DFT (PBEsol) gives Ti15Al6Bi2As [Fmmm] a K_0 of 122 GPa. DFT (PBEsol) gives intermetallic NiCoSn8 [C222, orthorhombic] an electronic density of states near the Fermi level (within about 0.2 eV) of 0.447 states/eV per atom. SevenNet-l3i5 (machine-learned potential) predicts that intermetallic CuCoAl [P-62m, hexagonal] has a lowest optical phonon frequency at Γ (imaginary shown as negative) of -41.97 cm^-1. r2SCAN meta-GGA gives FeAlGe [I4mm] a K_0 of 152 GPa. DFT-LDA gives intermetallic CoPt2Pd [P4/mmm, tetragonal] a calculated VBM–CBM gap of 0.0 eV. r2SCAN meta-GGA gives intermetallic Ni2In3 [P-3m1, trigonal] (+1.5% axial strain along [11-20] at fixed cross-section) an average nearest-neighbour interatomic distance of 2.632 angstrom, a d_min(Ni–first shell) of 2.629 angstrom and a maximum first-shell bond length around nickel of 2.972 angstrom. optB88-vdW gives ζ′-Au5Sn (-1.5% (0001) biaxial strain) (remark: doubtful: the k-mesh, or the interpolation on it, may be too coarse) an electronic density of states near the Fermi level (within about 0.2 eV) of 0.267 states/eV per atom. r2SCAN meta-GGA gives Mn2GeSe4 [I-42m, tetragonal] (remark: doubtful: it relaxed to a cell whose proportions differ from the given one's by over 8%) an electron effective mass m* of 0.89 m_0. PET-OMat-S (machine-learned potential) predicts that Cd4Zn2S3Te3 [Cm, monoclinic] (-0.5% (001) biaxial strain) has an elastic strain energy of 0.418 meV atom⁻¹ and a mean in-plane stress σ_∥ (positive = tensile) of -0.455 GPa. r2SCAN meta-GGA predicts that Cd2STe [R3m, rhombohedral] (ordered, space group R3m, 38% unlike pairs) has an E_form of -0.6 eV atom⁻¹. r2SCAN meta-GGA gives barium vanadium oxide (Ba3V2O7) [I4/mmm, tetragonal] (alternating spin-up and spin-down (110) planes) a cell volume per atom of 14 A^3/atom. r2SCAN meta-GGA gives Au2CdGeSe2Te2 [Fmm2] an electronic density of states near the Fermi level (within about 0.2 eV) of 0.071 states/eV per atom.